Compound & Symmetry & System & Method & Computed electronic band gap [eV] \\
\hline
monoclinic ordered Sn0.25Si0.75O2 & P2/m & (001) biaxial strain, ε = -0.8% & PBE & 2.9 \\